## unsupported 13-cation-layer slab model of the (10$\bar{1}$0) surface of α-Ga$_2$O$_3$ (corundum, R$\bar{3}$c), indexed on a 5.0 × 5.0 × 13.4 Å cell, bare
r2SCAN+rVV10 results
remark: not checked against measurements
effective coordination number in cation layer 7 from the surface, averaged over both faces: 5.7